DFT results

compound & symmetry & system & theory & result \\
\hline
stannite-type CZGS & - & - & a search for surface states (r²SCAN+rVV10) & calculated E$_g$(surface, semilocal) 0.80 eV \\
CaLaMgTaO6 & Pc & (10-1) surface, against: GaAs & HSE06, as a correction to r²SCAN+rVV10 & IP (HSE06) 7.25 eV; HSE06 electron affinity 1.37 eV \\